| Crystal | Case | Functional | Remark | Result |
|---|---|---|---|---|
| clean (111) facet of Cu | reaction HfCp(NMe2)3 → Hf(C5H5)(NMe2)2* + NMe2* (HfCp(NMe2)3 = (cyclopentadienyl)tris(dimethylamido)hafnium) at a full inhibitor layer of thiophene (bound by thiophene → C4H3S* + ½ H2; 4.7 per nm²), less one molecule per cell,, surface cell area 1.48 nm² | r²SCAN+rVV10 | a surface atom is drawn up, over an unknown barrier; an unconfirmed saddle; the inhibitors move aside, over an unknown barrier | reacting Hf-N distance at the transition state 3.16 Å; reacting Hf-Cu distance at the transition state 2.94 Å; reacting N-Cu distance at the transition state 2.76 Å |
| clean (0001) facet of Ru | reaction Hf(NMe2)4 → Hf(NMe2)3* + NMe2* (Hf(NMe2)4 = tetrakis(dimethylamido)hafnium) at a full inhibitor layer of phenol (bound by phenol → C6H5O* + ½ H2; 2.5 per nm²), less one molecule per cell,, surface cell area 1.57 nm² | r²SCAN+rVV10 | the inhibitors move aside, over an unknown barrier | reacting Hf-N distance at the transition state 3.15 Å; reacting Hf-Ru distance at the transition state 3.49 Å; reacting N-Ru distance at the transition state 2.65 Å |